DFT results

| formula | space group | functional | remark | result |
|---|---|---|---|---|
| B8O (11-1) | No. 8 | r2SCAN | may be polar | surface energy 2.7 J/m2 |
| Pd2BaSb2 (100) | No. 129 | r2SCAN | - | work function 3.8 eV |
| rock-salt BiLa | - | r²SCAN+rVV10 | - | density 7.94 g/cm³; cohesive energy 4.69 eV/atom; states at Fermi level 0.078 per eV per atom |
| Ta3Si2 | No. 127 | r2SCAN | - | density 12.74 g/cm³; energy above competing phases 44 meV/atom; cohesive energy 7.25 eV/atom; states at Fermi level 0.57 per eV per atom |
| VSnO4 | No. 65 | DFT (HSE06) | - | band gap of the HSE06 run from which G0W0 starts 2.82 eV |
| Zn3Cs2SiP4 (010) | No. 21 | r2SCAN | may be polar | surface energy 0.9 J/m2 |
| SnBa4S5 | No. 166 | r²SCAN+rVV10 | - | density 4.44 g/cm³; energy above competing phases 66 meV/atom; cohesive energy 4.79 eV/atom |
| Co7Ge | No. 25 | r2SCAN | - | shear modulus 84 GPa; Young's modulus 222 GPa |